At the LAK on r2SCAN geometries level, an In atom (bonded to 6 O; to 5 O without the defect; 3.61 Å from the defect) at an O vacancy holding one H (charge +1; as H on metal; the missing O was bonded to 1 In, 2 Ga and 1 Zn; nearest metals Ga at 1.7 Å, In at 2.5 Å, Ga at 2.6 Å, Zn at 2.7 Å and Ga at 3.4 Å) in low-density a-InGaZnO4 (ρ = 5.53 g/cm³) (remark: such values missed their lab check, which had only other elements; a learned potential made the glass) shows a quadrupole coupling C_Q of ¹¹⁵In of 175 MHz.